Simulation summary

Compound, Space group, Case, Functional, Result
Sr5SSe4, I4/mmm, -, MACE-MPA-0 (machine-learned potential), lowest zone-centre optic mode frequency (negative when imaginary) 44.47 cm^-1
In2Ga2N3Sb, Pm, -, DFT-LDA, theoretical E_gap 0.0 eV
Na2Ga2OSe3, C2, -, MACE-MPA-0+D3(BJ) (machine-learned potential), atomic volume 22 Å³/atom
CaAlAsO, P63mc, -, r2SCAN meta-GGA, E_form -2.1 eV per atom
Zr2MoAu, Fm-3m, -, HSE06 hybrid DFT, atomic volume 19 Å³/atom
In2SnSTe2, P3m1, -, PET-MAD-S 1.6 (machine-learned potential), atomic volume 29 Å³/atom
MgAl2O4 spinel, Fd-3m, -1.2% uniaxial strain along [111], r2SCAN+D3(BJ), theoretical E_gap 6.3 eV
Zn2HgSbI3, Pm, -, r2SCAN meta-GGA, direction-averaged hole mass mh (harmonic mean) 0.209 m_e
AuBiS2, R-3m, +0.75% biaxial strain in the (0001) plane, GW (G0W0@HSE06), theoretical E_gap 1.3 eV
Ca2Rh3As, R-3m, -, WC, N(E) within ~0.2 eV of EF 0.535 states/eV per atom
Ba2LuWO6, C2/m, -, DFT (PBEsol), "N(E) within ~0.2 eV of EF 0.276 states/eV per atom; Hill shear modulus 86.43 GPa; Young's modulus E in the Hill approximation 219.7 GPa; VRH Poisson's ratio 0.271; speed of sound (longitudinal, polycrystalline) 5.675 km/s; polycrystalline transverse sound velocity 3.181 km/s"
ZrHf2S2Se4, P3m1, -, M06-SX, theoretical E_gap 1.3 eV